{"compound": "hexagonal VAl", "space_group": "P-6m2", "system": "ε_biax = +1.5% in the (0001) plane", "method": "MACE-MPA-0 (machine-learned potential)", "mean atomic volume [Å3/atom]": 15}